{"formula": "IrMg6Zn", "sg": "I4/mmm", "xc": "r2SCAN meta-GGA", "mean net atomic charge of Mg from Bader analysis [e]": 0.90, "mean net atomic charge of Ir from Bader analysis [e]": -4.10, "mean net atomic charge of Zn from Bader analysis [e]": -1.27}
{"formula": "FrZnCmSe3", "sg": "Cmcm", "xc": "r²SCAN+rVV10", "mean net atomic charge of Fr from Bader analysis [e]": 0.82, "mean net atomic charge of Zn from Bader analysis [e]": 0.73, "average QTAIM charge on Cm [e]": 1.77, "mean net atomic charge of Se from Bader analysis [e]": -1.10}